When the etch step (*Ge)(*Si)(*SiH)GeH + F2(g) → (*Si)(*SiH)GeHF + *GeF (F2 breaking the Ge-Ge back bond) on hydrogen-passivated Si0.5Ge0.5(100)-2×1 surface with a single H bonded to every dimer atom (at the Ge that starts bonded to H at 1.54, Si at 2.40, Si at 2.46 and Ge at 2.44 Å, whose 2.44 Å bond breaks, 1.22 nm² cell) is calculated with RPBE//r2SCAN+rVV10 (remark: not checked against measurements; one random arrangement of the alloy), the reaction energy from separated reactants to product is -4.68 eV. When the reaction Ru(dmbd)(CO)3* → Ru(CH3C(CH2)C(CH2)CH2)(CO)3* + H* on Al-terminated RuAl(100) precovered with 6.2 CH3 per nm² (1.61 nm² cell, dmbd: 2,3-dimethylbutadiene) is calculated with RPBE//rev-vdW-DF2 (remark: the barrier may be too high, as the path starts above the reactants' lowest state), the transition-state energy referenced to the vapor-phase reactant is 4.83 eV.